* bare Ru(0001), surface Ru atom (bonded to 9 Ru, and to C and O of the adsorbate; 0.1 Å above the adsorbate-free surface's top heavy atom) beside intact adsorbed acetone, coverage 0.99 per nm²: PBEsol ΔSCF on r²SCAN+rVV10 geometries Ru 3d5/2 XPS peak position on a Fermi-referenced binding-energy scale calibrated with one measured line 279.87 eV, Ru 3d5/2 CLS relative to the substrate component -0.12 eV